Calculations on LaCa4Mg [P4/mmm] with SevenNet-0 (machine-learned potential) yield a bulk modulus B0 of 19 GPa.
Calculations on InGa3As4 [R3m] with HSE06 yield a theoretical energy gap of 0.78 eV. Experimentally, In0.25Ga0.75As (alloy, F-43m) has a band gap of 1.18 eV (film, strained on GaAs, optical measurement).
Calculations on In2Se [P-3m1] (-1.5% biaxial strain in the (11-20) plane) with HSE06 (remark: without LO-TO splitting) yield an ω_max(Γ) of 122 1/cm.
Calculations on LuTi2TaO8 [I-4m2] with PBEsol yield an atomic volume of 12.1 Å^3/atom.
Calculations on CaO2 [Cmcm] with HSE06 yield an atomic volume of 14.3 Å^3/atom.
Calculations on NaKAuP [Ama2] with MACE-MPA-0 (machine-learned potential) yield a formation energy of -0.46 eV per atom.
Calculations on CsNa2SbSe3S [Cm] with r2SCAN yield a mean nearest-neighbour distance of Se of 2.486 Å and a mean nearest-neighbour distance of S of 2.349 Å.
Calculations on GaAlP2 [P3m1] (+1.2% shear strain between [1-100] and [0001]) with r2SCAN yield a lowest q = 0 optical phonon frequency ν_opt (minus sign if imaginary) of 98.72 1/cm, an average lattice thermal conductivity at room temperature of 56.55 W/(m K), a κph(300 K) perpendicular to the c axis of 61.42 W/(m K), a lattice thermal conductivity κL along c at room temperature of 46.83 W/(m K) and a directionally averaged lattice thermal conductivity at room temperature without isotope scattering of 57.90 W/(m K).
Calculations on CaInSeS [R3m] with PET-MAD-S 1.6 (machine-learned potential) yield an atomic volume of 24.7 Å^3/atom.
With PBEsol, we obtain for In3GaAl2Sb6 [P-4m2] a theoretical energy gap of 0.18 eV.
With LDA, we obtain for Mg3NiO4 [Pm-3m] (-1.5% uniaxial strain along [110]) a maximum local spin moment of 1.081 Bohr magnetons.
With HISS, we obtain for LiYSTe [P3m1] (remark: without LO-TO splitting) an ω_max(Γ) of 385 1/cm.